Calculated properties

gaseous FeCl2(CO)2, name: dicarbonyldichloroiron
functional: r²SCAN-D4//ωB97X-D3(BJ)
remark: not checked against measurements
vertical ionization energy: 8.97 eV
vertical electron affinity: 2.05 eV
adiabatic electron affinity: 3.01 eV
anion vertical detachment energy: 3.22 eV

SiHF* → SiH* + F* on Si-terminated C54-TiSi₂(111) (17.6 preadsorbed Si/nm²), 1.36 nm² cell
functional: r²SCAN+rVV10//rev-vdW-DF2
remark: the same calculation in rev-vdW-DF2 missed its lab check on clean surfaces' barriers; the surface itself rearranges; the layer rearranges into a lower form than its reference; the layer has a lower arrangement that the search missed; the search may have missed a lower arrangement of the layer
activation barrier from the adsorbed reactant: 1.23 eV

3-atom Co cluster on the bare MgO(100) surface, lowest form found, unreacted with the surface
functional: r²SCAN+rVV10
remark: this method missed its lab check
binding energy per atom against isolated adatoms (positive if bound): 0.76 eV
energy to detach one atom as an isolated adatom: 1.37 eV
binding energy per atom against free atoms (positive if bound): 2.36 eV

amorphous SiO₂ surface with a coverage of 4.1 OH/nm², etch step (*O)3SiF + ClF3(g) → (*O)2SiF2 + *OClF2 (ClF3 breaking the Si-O back bond), at the Si that starts bonded to F at 1.59, O at 1.60, O at 1.61 and O at 1.63 Å, whose 1.63 Å bond breaks, 1.45 nm² cell
functional: RPBE//r²SCAN+rVV10
remark: r2SCAN+rVV10 missed its lab check on barriers; a lower path may exist; one patch of a glass that a learned potential made; one site of one small amorphous model; the reference surface relaxed to a lower form; the surface is metastable, as it has a lower form
activation barrier (from the adsorbed state): 0.93 eV
transition-state energy (relative to the separated reactants): 1.26 eV
reverse barrier: 1.92 eV
overall barrier (largest rise from any state to a later one): 1.26 eV